DFT results

Compound; Case; Theory; Remark; Result
amorphous indium gallium zinc oxide with an atomic ratio of In:Ga:Zn = 3:2:1; "O atom (bonded to 2 In, 1 Ga and 1 Zn; 2.59 Å from the defect) at an O vacancy holding one H (charge -1; as H on metal; the missing O was bonded to 2 In and 1 Zn; nearest metals In at 2.0 Å, Zn at 2.3 Å, In at 2.5 Å, Ga at 2.8 Å and Ga at 3.4 Å)"; HSE06 on r²SCAN geometries; "such values missed their lab check; a learned potential made the glass; it may ionize in a larger cell; metals trap two of the electrons, and in HSE06 such forms are almost never as stable as charge +1"; NQCC C_Q for ¹⁷O -3.57 MHz
amorphous InGaZnO4; "O atom (bonded to 1 Ga and 2 Zn; to 1 In, 1 Ga and 2 Zn without the defect; 3.36 Å from the defect) at an O vacancy (charge +2; the missing O was bonded to 1 In, 1 Ga and 1 Zn; nearest metals In at 2.2 Å, Ga at 2.4 Å, Zn at 2.7 Å, Zn at 2.8 Å and In at 3.2 Å)"; DFT (r2SCAN); "such values missed their lab check; a learned potential made the glass"; "NQCC C_Q for ¹⁷O 5.26 MHz; quadrupolar asymmetry 0.27"
In-Zn-O in the amorphous phase (In:Zn at. ratio 1:1); "O atom (bonded to 3 In and 1 Zn; 3.18 Å from the defect) at interstitial H (charge -1; as a hydroxyl; nearest metals In at 2.3 Å, In at 2.7 Å, Zn at 2.8 Å, In at 2.8 Å and Zn at 3.0 Å)"; DFT (r2SCAN); "such values missed their lab check; a learned potential made the glass; it may ionize in a larger cell; metals trap two of the electrons, and in HSE06 such forms are almost never as stable as charge +1; includes a lasting rearrangement of the glass"; "NQCC C_Q for ¹⁷O 2.30 MHz; quadrupolar asymmetry 0.54"
Ga-Zn-O in the amorphous phase (Ga:Zn at. ratio 1:1); "O atom (bonded to 2 Ga and 1 Zn; 3.02 Å from the defect) at interstitial H (charge +1; as a hydroxyl; nearest metals Ga at 2.4 Å, Ga at 2.6 Å, Zn at 2.6 Å, Zn at 2.6 Å and Zn at 2.6 Å)"; HSE06 on r²SCAN geometries; "such values missed their lab check; a learned potential made the glass; includes a lasting rearrangement of the glass"; NQCC C_Q for ¹⁷O 6.23 MHz
amorphous indium gallium zinc oxide with an atomic ratio of In:Ga:Zn = 3:1:2; "O atom (of a hydroxyl; neighbours Ga at 1.84 Å (which has 4 O), In at 2.21 Å (6 O); H at 0.966 Å; 0.97 Å from the defect) at interstitial H (charge -1; as a hydroxyl; nearest metals Ga at 2.3 Å, In at 2.7 Å, In at 2.7 Å, Zn at 3.1 Å and In at 3.2 Å)"; HSE06 on r²SCAN geometries; "such values missed their lab check; a learned potential made the glass; metals trap two of the electrons, and in HSE06 such forms are almost never as stable as charge +1; includes a lasting rearrangement of the glass; the sign means little, as η is near 1"; "NQCC C_Q for ¹⁷O 6.83 MHz; quadrupolar asymmetry 0.81"
amorphous indium gallium zinc oxide with an atomic ratio of In:Ga:Zn = 1:3:2; "O atom (bonded to 2 Ga and 1 Zn; 3.23 Å from the defect) at an O vacancy (charge 0; the missing O was bonded to 1 In, 1 Ga and 2 Zn; nearest metals Ga at 1.5 Å, Zn at 1.5 Å, Zn at 2.3 Å, In at 2.7 Å and Ga at 3.4 Å)"; DFT (r2SCAN); "such values missed their lab check; a learned potential made the glass"; "NQCC C_Q for ¹⁷O 4.39 MHz; quadrupolar asymmetry 0.49"
amorphous indium gallium zinc oxide with an atomic ratio of In:Ga:Zn = 1:3:6; O atom (bonded to 4 Zn at 1.93 to 2.15 Å), quenched structure 4, no defects; DFT (r2SCAN); "such values missed their lab check; a learned potential made the glass; the sign means little, as η is near 1"; "NQCC C_Q for ¹⁷O 2.04 MHz; quadrupolar asymmetry 0.98"
amorphous indium gallium zinc oxide with an atomic ratio of In:Ga:Zn = 10:1:1; "O atom (bonded to 3 In; 3.43 Å from the defect) at an O vacancy holding one H (charge +1; as H on metal; the missing O was bonded to 3 In; nearest metals In at 1.9 Å, In at 2.2 Å, In at 2.8 Å, In at 3.3 Å and In at 3.6 Å)"; DFT (r2SCAN); "such values missed their lab check; a learned potential made the glass"; "NQCC C_Q for ¹⁷O 4.10 MHz; quadrupolar asymmetry 0.46"
amorphous indium gallium zinc oxide with an atomic ratio of In:Ga:Zn = 4:1:1; "O atom (bonded to 1 In, 1 Ga and 2 Zn; 3.09 Å from the defect) at interstitial H (charge +1; as a hydroxyl; nearest metals Zn at 2.3 Å, In at 2.6 Å, Ga at 2.7 Å, In at 2.7 Å and In at 2.9 Å)"; HSE06 on r²SCAN geometries; "such values missed their lab check; a learned potential made the glass; includes a lasting rearrangement of the glass"; NQCC C_Q for ¹⁷O -2.58 MHz
In2O3 in the amorphous phase; "O atom (bonded to 4 In; to 3 In without the defect; 3.45 Å from the defect) at interstitial H (charge -1; as a hydroxyl; nearest metals In at 2.6 Å, In at 2.7 Å, In at 2.7 Å, In at 3.2 Å and In at 3.2 Å)"; LAK on r²SCAN geometries; "such values missed their lab check; a learned potential made the glass; it may ionize in a larger cell; metals trap two of the electrons, and in HSE06 such forms are almost never as stable as charge +1; includes a lasting rearrangement of the glass"; NQCC C_Q for ¹⁷O 4.70 MHz
amorphous indium gallium zinc oxide with an atomic ratio of In:Ga:Zn = 2:1:2; O atom (bonded to 2 Ga and 1 Zn at 1.79 to 1.99 Å), quenched structure 4, no defects; LAK on r²SCAN geometries; "such values missed their lab check; a learned potential made the glass"; NQCC C_Q for ¹⁷O -4.35 MHz
amorphous indium gallium zinc oxide with an atomic ratio of In:Ga:Zn = 5:1:3; "O atom (bonded to 4 In; 2.96 Å from the defect) at an O vacancy (charge 0; the missing O was bonded to 3 In and 1 Zn; nearest metals In at 1.7 Å, In at 1.9 Å, Zn at 2.2 Å, In at 2.7 Å and In at 3.5 Å)"; HSE06 on r²SCAN geometries; "such values missed their lab check; a learned potential made the glass"; NQCC C_Q for ¹⁷O 2.73 MHz